Simulation summary

crystal & space group & system & functional & remark & surface energy γ [J m⁻²] \\
\hline
La2MgRh4Ge3 & P-4m2 & (113) surface & r²SCAN & - & 1.3 \\
Cr2O(PO4) & C2/c & (001) surface & r2SCAN+U+rVV10 & - & 1.3 \\
ordered ZnSe$_{0.75}$S$_{0.25}$(11$\bar{2}$0) slab & No. 160 & - & r²SCAN & - & 0.4 \\
Ag2CdSnS4 & I-42m & (001) surface & r2SCAN+rVV10 & - & 0.4 \\
LaNb(PO$_{4}$)$_{2}$(SO$_{4}$) & No. 9 & (110) facet & r2SCAN+rVV10 & perhaps lowered by a distortion & 0.8 \\
BaLaCuO$_{2}$(BO$_{3}$) & No. 100 & (112) facet & r²SCAN & may be polar & 1.0 \\
YHg$_{8}$Cd$_{7}$O$_{16}$(20$\bar{1}$) slab & No. 12 & - & r²SCAN & - & 0.5 \\
CoGa$_{2}$O$_{4}$ (cobalt gallate) & No. 227 & (100) facet & r2SCAN+U+rVV10 & may be polar & 2.0 \\
MgZn$_{2}$S$_{3}$(310) slab & No. 36 & - & r²SCAN & - & 0.5 \\
L12 YTl$_{3}$(110) slab & - & - & r²SCAN & - & 0.7 \\
Na$_{2}$O (sodium oxide) & No. 225 & (111) facet & r²SCAN & - & 0.4 \\
(211) Zn4Rh2Pr surface & P4_2/mnm, No. 136 & - & r²SCAN & - & 1.2 \\
ZnS (zinc sulfide) & No. 186 & (11$\bar{2}$1) facet & r²SCAN & - & 0.6 \\
Pd7B3 & P63mc & (0001) surface & GGA-PBEsol & - & 1.8 \\
tetragonal thallium indium ditelluride(110) slab & No. 140 & - & r2SCAN+rVV10 & may be polar & 0.6 \\
Sc$_{2}$Hf$_{2}$N$_{3}$(31$\bar{1}$) slab & No. 12 & - & r²SCAN & - & 1.6 \\
AuInSe$_{2}$(001) slab & No. 121 & - & r2SCAN+rVV10 & - & 0.2 \\
TiW$_{3}$(110) slab & No. 71 & - & r²SCAN & - & 3.4 \\
Zr15ReO32 & P1 & (2-10) surface & r²SCAN & - & 1.3 \\
Ca$_{6}$TaO$_{8}$(100) slab & No. 225 & - & r²SCAN & - & 0.7 \\
TiMnSi$_{2}$(010) slab & No. 55 & - & r²SCAN & - & 2.1 \\
Hf$_{6}$FeGa$_{2}$(10$\bar{1}$0) slab & No. 189 & non-spin-polarized & GGA-PBEsol & - & 1.9 \\
Sc$_{5}$Si$_{3}$(11$\bar{2}$2) slab & No. 193 & - & r²SCAN & - & 1.5 \\
ScTaGe & I4/mmm & (001) surface & r²SCAN & - & 1.0 \\